Formula; Symmetry; Case; Functional; Remark; Result
MgZnTe2 (magnesium zinc telluride); Amm2, no. 38; -; GGA-PBE; -; density of electronic states g(E) within roughly 0.4 eV on either side of the Fermi level 0.211 states/eV per atom
Fe9Pt2Pd intermetallic; P4/mmm, no. 123; -; DFT-LDA; -; "density of electronic states g(E) within roughly 0.4 eV on either side of the Fermi level 1.288 states/eV per atom; spin polarisation of the electronic states near the Fermi level -16.46 %; highest spin moment of any atom 2.541 μ_B"
BaPb3 intermetallic; R-3m, no. 166; +2.25% shear strain between [0001] and [11-20]; SCAN; -; density of electronic states g(E) within roughly 0.4 eV on either side of the Fermi level 0.482 states/eV per atom
TaNb2C3 (tantalum niobium carbide); P3m1, no. 156; on the lattice of TaNb2N3; GGA-PBE; doubtful: the average over energy may be far from the value at the Fermi level itself, and can even change the other way; density of electronic states g(E) within roughly 0.4 eV on either side of the Fermi level 0.620 states/eV per atom